{"compound": "RbHf2N3", "space_group": "I4/mmm, No. 139", "system": "V(N)^0", "method": "DFT-r2SCAN", "change in net spin moment caused by a single vacancy [μ_B]": 0.00}
{"compound": "Ta6CN2", "space_group": "P-31m, No. 162", "system": "H(i)", "method": "DFT-r2SCAN", "E_bind (single H interstitial) [eV]": -0.04, "volume change on inserting one H atom [Å^3]": 0.7, "difference in total cell magnetic moment (with minus without one interstitial H atom) [μ_B]": 0.00}
{"compound": "Ba4ZrN4", "space_group": "P-1, No. 2", "method": "an optimally tuned hybrid (PBE-based)", "optimally tuned short-range exact-exchange fraction [%]": 11.9, "Wannier spread Ω of the orbital used for tuning [Å²]": 2.82}
{"compound": "LiMgPtAl", "space_group": "F-43m, No. 216", "method": "DFT-PBEsol", "cell volume per atom [A^3/atom]": 15}